Compound & Space group & System & Functional & Result \\
\hline
rhombohedral elemental bismuth & R$\bar{3}$m & -0.75% biaxial strain in the (0001) plane & PBEsol & strain energy 1.058 meV/atom; direction-averaged in-plane stress σ$_{ip}$ (positive for tension) -0.569 GPa \\
Hf$_{2}$ZrTi$_{2}$N$_{5}$ & I4/mmm & +1.5% biaxial strain in the (001) plane, other dimensions held & PET-OMat-S (machine-learned potential) & strain energy 9.445 meV/atom; direction-averaged in-plane stress σ$_{ip}$ (positive for tension) 8.694 GPa \\
CdZn$_{4}$Se$_{5}$ & R3m & -1.5% biaxial strain in the (0001) plane & Stillinger-Weber (force field) & strain energy 4.054 meV/atom; direction-averaged in-plane stress σ$_{ip}$ (positive for tension) -1.796 GPa \\
W$_{2}$CuAl$_{5}$ & P4/mmm & +1.6% biaxial strain in the (110) plane, other dimensions held & EAM (force field) & strain energy 6.609 meV/atom; direction-averaged in-plane stress σ$_{ip}$ (positive for tension) 3.833 GPa \\
yttrium monoaluminate (YAlO$_{3}$) & Imma & -0.75% uniaxial strain along [001] & PBE & strain energy 0.656 meV/atom; tension-positive uniaxial stress -2.692 GPa \\
Cs$_{4}$BaBr$_{6}$ & R$\bar{3}$c & +1.2% uniaxial strain along [11-20] & PBE & strain energy 0.190 meV/atom; tension-positive uniaxial stress 0.107 GPa \\
ZrSi$_{2}$O$_{6}$ & C222 & +2% uniaxial strain along [100] & PET-OMAD-S (machine-learned potential) & strain energy 1.662 meV/atom; tension-positive uniaxial stress 1.542 GPa \\
TiCoNiSi6 & P3m1 & +1% uniaxial strain along [11-20] & PET-OMat-S (machine-learned potential) & strain energy 0.578 meV/atom; tension-positive uniaxial stress 1.304 GPa \\
SiGe & Pm & -0.8% uniaxial strain along [010] & PBE & strain energy 0.716 meV/atom; tension-positive uniaxial stress -1.241 GPa \\
tetragonal barium titanium oxide & - & +1.5% biaxial strain in the (001) plane, other dimensions held & PET-MAD-S 1.6 (machine-learned potential) & strain energy 6.752 meV/atom; direction-averaged in-plane stress σ$_{ip}$ (positive for tension) 5.371 GPa \\
Mo$_{4}$SSe$_{7}$ & P3m1 & -1% biaxial strain in the (0001) plane & PET-OMat-S+D3(BJ) (machine-learned potential) & strain energy 2.647 meV/atom; direction-averaged in-plane stress σ$_{ip}$ (positive for tension) -2.217 GPa \\
Hf3Ti2Ga3 & P63/mcm & -1.2% biaxial strain in the (0001) plane & r2SCAN & strain energy 5.775 meV/atom; direction-averaged in-plane stress σ$_{ip}$ (positive for tension) -4.176 GPa \\
Ruddlesden-Popper Ba2SnO4 & I4/mmm & -1.5% biaxial strain in the (110) plane & rigid-ion Morse (force field) & strain energy 5.181 meV/atom; direction-averaged in-plane stress σ$_{ip}$ (positive for tension) -3.484 GPa \\
Ba$_{3}$ZrTi$_{2}$O$_{9}$ & Cmmm & +0.8% uniaxial strain along [100] & PET-OMAD-S (machine-learned potential) & strain energy 0.674 meV/atom; tension-positive uniaxial stress 2.032 GPa \\
Cu$_{2}$InGaO$_{4}$ & P$\bar{3}$m1 & -1% biaxial strain in the (10-10) plane & PET-MAD-S 1.6 (machine-learned potential) & strain energy 2.490 meV/atom; direction-averaged in-plane stress σ$_{ip}$ (positive for tension) -3.248 GPa \\
In4TeSeS2 & P3m1 & +1.5% isotropic strain within the (0001) plane & PBE+D3(BJ) & strain energy 2.806 meV/atom; direction-averaged in-plane stress σ$_{ip}$ (positive for tension) 1.000 GPa \\
ZrTa2 & I4/mmm & -3% uniaxial strain along [001] & EAM (force field) & strain energy 6.531 meV/atom; tension-positive uniaxial stress -3.551 GPa \\
rocksalt zirconium mononitride & - & +2.4% biaxial strain in the (001) plane & PET-OMAD-S (machine-learned potential) & strain energy 22.79 meV/atom; direction-averaged in-plane stress σ$_{ip}$ (positive for tension) 12.22 GPa \\
Cd$_{5}$S$_{2}$SeTe$_{2}$ & R3m & -2.25% uniaxial strain along [0001], other dimensions held & r2SCAN & strain energy 3.788 meV/atom; tension-positive uniaxial stress -1.825 GPa \\
MgCdZn$_{2}$Te$_{4}$ & Cm & +1.5% biaxial strain in the (001) plane & r2SCAN & strain energy 2.616 meV/atom; direction-averaged in-plane stress σ$_{ip}$ (positive for tension) 0.917 GPa \\
In$_{2}$Ga$_{2}$AlSb$_{5}$ & R3m & +0.75% biaxial strain in the (0001) plane & MACE-MPA-0+D3(BJ) (machine-learned potential) & strain energy 1.089 meV/atom; direction-averaged in-plane stress σ$_{ip}$ (positive for tension) 0.739 GPa \\
YScInN3 & P3m1 & -1% uniaxial strain along [0001] & PBEsol & strain energy 1.257 meV/atom; tension-positive uniaxial stress -3.005 GPa \\
cadmium(II) iodide (CdI$_{2}$) & - & freestanding sheet, +1% biaxial strain in its plane & MACE-MPA-0 (machine-learned potential) & strain energy 0.951 meV/atom; mean normal membrane stress (tension positive) 0.273 N/m \\
GaAlN$_{2}$ & P3m1 & +2% biaxial strain in the (0001) plane, other dimensions held & PET-OMAD-S+D3(BJ) (machine-learned potential) & strain energy 12.70 meV/atom; direction-averaged in-plane stress σ$_{ip}$ (positive for tension) 9.125 GPa \\
Hf3TiN4 & R-3m & +1% biaxial strain in the (0001) plane & PET-MAD-S 1.6 (machine-learned potential) & strain energy 2.579 meV/atom; direction-averaged in-plane stress σ$_{ip}$ (positive for tension) 3.626 GPa \\
In6GaAs7 & R3m & -0.5% biaxial strain in the (0001) plane & PBE & strain energy 0.495 meV/atom; direction-averaged in-plane stress σ$_{ip}$ (positive for tension) -0.537 GPa \\
palladium (Pd) & Fm$\bar{3}$m & +2% biaxial strain in the (001) plane & GFN1-xTB (tight binding) & strain energy -0.307 meV/atom; direction-averaged in-plane stress σ$_{ip}$ (positive for tension) 0.633 GPa \\
Pd6SiGe2 & P3 & +1.6% biaxial strain in the (0001) plane & MACE-MPA-0 (machine-learned potential) & strain energy 2.087 meV/atom; direction-averaged in-plane stress σ$_{ip}$ (positive for tension) 1.280 GPa \\
pyrite iridium ditelluride & - & +3% uniaxial strain along [111], other dimensions held & PET-MAD-S 1.6 (machine-learned potential) & strain energy 10.07 meV/atom; tension-positive uniaxial stress 4.545 GPa \\
Tl$_{2}$OsCl$_{3}$Br$_{3}$ & Fmm2 & +3.6% biaxial strain in the (001) plane, other dimensions held & SevenNet-l3i5 (machine-learned potential) & strain energy 5.811 meV/atom; direction-averaged in-plane stress σ$_{ip}$ (positive for tension) 0.746 GPa \\
BaSrZr$_{2}$O$_{6}$ & Fm$\bar{3}$m & +1.6% biaxial strain in the (111) plane & PBEsol & strain energy 6.330 meV/atom; direction-averaged in-plane stress σ$_{ip}$ (positive for tension) 4.549 GPa \\
Bi$_{2}$Te$_{2}$Se & R3m & -1.6% uniaxial strain along [1-100] & GFN1-xTB (tight binding) & strain energy 0.706 meV/atom; tension-positive uniaxial stress -0.486 GPa \\